compound & symmetry & case & method & result \\
\hline
AlCl5 & No. 8 & - & r2SCAN+rVV10 & hole mass along the b-axis 0.62 m₀; effective mass of holes at 6° to the ab-plane normal 22 m₀ \\
Cu4InGa & No. 12 & - & r2SCAN meta-GGA & absorption cross section per unit volume of a small sphere in water from 400 to 700 nm 16 μm²/μm³; absorption cross section per unit volume of a small sphere in water from 700 to 1350 nm 4.2 μm²/μm³ \\
LaNb3O9 & No. 11 & - & r2SCAN shifted to the HSE06 gap & refractive index in the long-wavelength limit 2.25; optical permittivity ε_opt 5.08; refractive index at 589 nm 2.34; long-wavelength birefringence 0.129; birefringence value (Δn) at λ = 589 nm 0.157; Abbe number 20 \\
CaYAuTe3 & No. 12 & - & r2SCAN+rVV10 & avg. Bader vol. (Ca) 15.1 Å3; avg. Bader vol. (Y) 16.1 Å3; avg. Bader vol. (Au) 27.1 Å3; avg. Bader vol. (Te) 39.7 Å3 \\
Pu2C3-type yttrium sesquicarbide & - & - & r2SCAN meta-GGA & ⟨q_Bader⟩(Y) 1.73 e; ⟨q_Bader⟩(C) -1.15 e \\
Ba5BiAs2 & I4/mcm & - & r2SCAN+rVV10 & total magnetic moment per atom 0.12 μB/atom \\
Ga3Al13 & No. 38 & - & r2SCAN meta-GGA & partial DOS of Ga 4s states at EF per eV and Ga atom 0.13; partial DOS of Ga 4p states at EF per eV and Ga atom 0.23; partial DOS of Al 3p states at EF per eV and Al atom 0.24 \\
Li4Ca2ThAs4 & No. 71 & - & r2SCAN meta-GGA & average electron effective mass 0.30 m₀ \\
Sc4NIBr4 & No. 12 & - & r2SCAN+rVV10 & ε2^inter(0.5 eV) 0.32; ε2^inter(0.75 eV) 4.9; ε2^inter(1 eV) 6.4; ε2^inter(1.25 eV) 8.5; ε2^inter(1.5 eV) 4.7; ε2^inter(2 eV) 7.8 \\
NbPdPtAl & No. 99 & - & r2SCAN meta-GGA & electronic density of states N(EF) with SO coupling 0.57 per eV per atom \\
LiTlThCl6 & P-31c & - & r2SCAN+rVV10 & 6s orbital population per Tl atom (occupied states) 2.0; normalized first moment of the occupied Tl 6s projected density of states about the VBM -2.70 eV; 6p orbital population per Tl atom (occupied states) 0.7; 6d orbital population per Th atom (occupied states) 2.0; 5f orbital population per Th atom (occupied states) 0.6; normalized first moment of the occupied Th 5f projected density of states about the VBM -1.60 eV \\
Nb6PtAu & No. 200 & - & r2SCAN meta-GGA & unscreened free-carrier plasma energy ħω_p 3.28 eV; lowest plasmon energy 13.83 eV; −ε′/ε″ (633 nm) 0.19; total solar absorptance of an opaque surface 32 %; light transmittance τv of a 10 nm layer 12 %; average interband contribution to Im(ε) in the 800–2500 nm range 68 \\
Ba4Au3Si20 & Pm-3n & - & r2SCAN meta-GGA & electronic density of states N(EF) with SO coupling 0.34 per eV per atom \\
AgIn2Se4 & P-42m & - & r2SCAN+rVV10 & E_form -0.44 eV/atom \\
W8Mn & No. 139 & - & r2SCAN meta-GGA & average on-site plus induced spin moment μs per Mn 2.42 Bohr magnetons \\
CaB5O8(OH)·H2O & No. 14 & - & r2SCAN+rVV10 & ΔE_hull 8 meV atom⁻¹; cohesive energy 6.04 eV/atom; ρ_calc 2.39 g/cm^3 \\
AgMnO4 & P21/c & - & r2SCAN meta-GGA & compression modulus 35 GPa \\
KUTaS6 & No. 149 & - & r2SCAN+rVV10 & energy separation between the two highest valence bands 0.37 eV \\
ScAgBi2 & No. 123 & - & r2SCAN meta-GGA & unscreened free-carrier plasma energy ħω_p 6.61 eV; smallest eigenvalue of the unscreened plasma frequency tensor 5.49 eV; lowest plasmon energy 12.61 eV; −ε′/ε″ (633 nm) 0.46; total solar absorptance of an opaque surface 32 %; light transmittance τv of a 10 nm layer 27 % \\
copper(II) fluoride (CuF2) & No. 60 & - & r2SCAN+U & avg. Bader vol. (Cu) 9.1 Å3; avg. Bader vol. (F) 12.4 Å3 \\
Bi2HfS5 & No. 63 & - & r2SCAN meta-GGA & Eg (r2SCAN, no SOC) 1.71 eV \\
ScPd2Si3 & No. 12 & - & r2SCAN meta-GGA & plasma energy ħω_p 3.83 eV; rms electron group velocity at EF 4.54 ×10⁵ m/s; product of resistivity and mean free path 16.4 ×10⁻¹⁶ Ω m²; minimum plasma frequency 2.74 eV; maximum plasma frequency 4.35 eV; ρ × λ (best axis) 13.0 ×10⁻¹⁶ Ω m² \\
copper titanate (CuTiO3) & No. 2 & - & HSE06 hybrid DFT & calculated energy band gap 3.39 eV \\
Mg2Pt5Sb & Pbam & - & r2SCAN meta-GGA & CIE L* 85; CIE 1976 a* coordinate -1; color parameter b* 6; C* (CIELAB color) 6 \\
InAsS3 & No. 36 & - & r2SCAN+rVV10 & valence band DOS mass 2.0 m₀; effective density of states in the valence band at 300 K 6.8e+19 cm^-3; energy separation between the two highest valence bands 0.54 eV \\
cesium nitrate (CsNO3) & No. 144 & - & r2SCAN meta-GGA & ⟨q_Bader⟩(Cs) 0.92 e; ⟨q_Bader⟩(N) 0.88 e; ⟨q_Bader⟩(O) -0.60 e \\
AgMnScCl6 & P-31c & - & r2SCAN+U & volume per atom 23.9 Å3/atom \\
MnCoPt6 & No. 12 & - & r2SCAN meta-GGA & total magnetic moment per atom 1.02 μB/atom \\
MgRh2Te & No. 123 & - & r2SCAN meta-GGA & electronic density of states N(EF) with SO coupling 0.66 per eV per atom \\
MoRuZn & No. 107 & - & r2SCAN meta-GGA & absorption cross section per unit volume of a small sphere in water from 400 to 700 nm 8.3 μm²/μm³; absorption cross section per unit volume of a small sphere in water from 700 to 1350 nm 3.4 μm²/μm³ \\
CaEuSb & No. 139 & - & HSE06 hybrid DFT & calculated energy band gap 0.28 eV \\
Pd2GaSb & No. 14 & 121Sb Mössbauer resonance & r2SCAN meta-GGA & isomer shift at Sb nuclei (InSb standard) -0.65 mm/s; antimony nuclear quadrupole coupling e²Qq 4.21 mm/s; EFG Vzz (Sb) -9.59 ×10²¹ V/m²; ηQ(Sb) 0.50 \\